First-principles data

- GaGeAsSe in P3m1: r²SCAN+rVV10 bulk modulus 33 GPa
- SrLaCuOsO₆ in P1: r²SCAN magnetic moment 0.00 μB/atom
- PtSnO₄ in C2/m: r²SCAN+rVV10 mean Bader basin volume (Pt) 12.9 Å³, mean Bader basin volume (Sn) 10.6 Å³, mean Bader basin volume (O) 12.1 Å³
- EuYAuTe₃ in Cmcm: r²SCAN+rVV10 electrons per atom (filled shells, Eu 5d) 1.4, electrons per atom (filled shells, Eu 4f) 7.0, band centre from the valence band top (filled shells, Eu 4f) -0.17 eV, electrons per atom (filled shells, Y 4d) 1.9, electrons per atom (filled shells, Au 5d) 9.7, band centre from the valence band top (filled shells, Au 5d) -4.98 eV
- Sr₃AlSbO₇ in I4mm: r²SCAN + SOC valence spin splitting 0.00 meV, conduction spin splitting 0.00 meV
- La₂RuIr₃Si₄ in P4̄m2: r²SCAN electrons per atom (filled shells, La 5d) 2.2, band centre from the Fermi level (filled shells, La 5d) -3.08 eV, electrons per atom (filled shells, La 4f) 0.2, band centre from the Fermi level (filled shells, La 4f) -2.33 eV, electrons per atom (filled shells, Ru 4d) 7.5, band centre from the Fermi level (filled shells, Ru 4d) -2.67 eV
- Rb₂NaInAs₂ in Ibam: r²SCAN+rVV10 field gradient Vzz (As) -14.4 ×10²¹ V/m², field gradient's asymmetry (As) 0.06, quadrupole coupling size (As) 108 MHz, highest NQR line (As) 54.1 MHz
- Sr₃Pd₂Ag₃ in Cmcm: r²SCAN reflectance (450 nm) 46 %, reflectance (550 nm) 52 %, reflectance (633 nm) 55 %, reflectance (650 nm) 55 %